Computed values

formula; system; functional; Ga–N(ring) bond length [Å]; Ga–O distance to the aqua ligand [Å]
aqueous-phase [Ga(C₃H₄N₂)₃(H₂O)₃]3+; "octahedral, singlet, ligand bound by 3 ring N, protonated at ring N ×3; ligand, in any protonation state: imidazole"; B3LYP-D4/C-PCM with no outer waters; 2.006; 2.080